r²SCAN predicts that interstitial H near the interface of SiO2 on Si0.5Ge0.5(001) strained to Si (1.1 Å into the amorphous SiO2 from interface 2, bonded to 2 Si at charge +1, bonded to 1 Si at charge -1) (remark: one site in one model; its rebonding leaves an atom further out short of a bond; its depth differs with its charge; the same calculation in HSE06 missed its lab check) has a thermodynamic charge transition level ε(0/-1) referenced to the Si0.5Ge0.5 valence band maximum of 0.13 eV.